Simulation summary

Formula, System, Functional, Remark, Result
a-HfO₂ (6.7 OH/nm²), "reaction [C2H5O]* + Hf(NEtMe)4 → NEtMe* + [C2H5O]Hf(NEtMe)3 (Hf(NEtMe)4 = tetrakis(ethylmethylamido)hafnium) at a full inhibitor layer of ethanol (bound by EtOH + OH* → C2H5O* + H2O; 5.9 per nm²), 1.19 nm² surface unit cell", rev-vdW-DF2//r2SCAN+rVV10, not checked against measurements; one patch of a glass that a learned potential made, "reaction energy with the products still adsorbed, referenced to the separated reactants -0.10 eV; overall reaction energy, separated reactants to separated products 0.40 eV"
bare TiN(100), "reaction Ru(tmm)(CO)3 → Ru(tmm)(CO)2* + CO* (Ru(tmm)(CO)3 = tricarbonyl(trimethylenemethane)ruthenium) at a full inhibitor layer of diethyl sulfide (bound by Et2S → C2H5S* + C2H5*; 2.2 per nm²), 1.78 nm² cell", rev-vdW-DF2//r2SCAN+rVV10, not checked against measurements; other bonds change too, "reaction energy with the products still adsorbed, referenced to the separated reactants 0.19 eV"
clean (0001) facet of Ru, "reaction TiBr4 → TiBr3* + Br* at a full inhibitor layer of (dimethylamino)trimethylsilane (bound by SiMe3(NMe2) → SiC5H14N* + ½ H2; 1.9 per nm²), less one molecule per cell,, 1.57 nm² surface unit cell", optB88-vdW//r2SCAN+rVV10, "not checked against measurements; other bonds change too; the inhibitors move aside, over an unknown barrier", "reaction energy with the products still adsorbed, referenced to the separated reactants -3.61 eV"
"methylated amorphous SiO2 (a model of SiOCH), with 2.8 Si-CH3 and 1.4 OH per nm²", "reaction Ru(tmm)(CO)3 → Ru(tmm)(CO)2* + CO (Ru(tmm)(CO)3 = tricarbonyl(trimethylenemethane)ruthenium) at a full inhibitor layer of 1,3-diisopropylimidazol-2-ylidene (bound by IiPr + H* → C9H17N2*; 0.7 per nm²), 1.45 nm² cell", HSE06-D3(BJ)//r2SCAN+rVV10, not checked against measurements; one patch of a glass that a learned potential made; the slab may have a lower form, "reaction energy with the products still adsorbed, referenced to the separated reactants 0.23 eV; overall reaction energy, separated reactants to separated products 0.40 eV"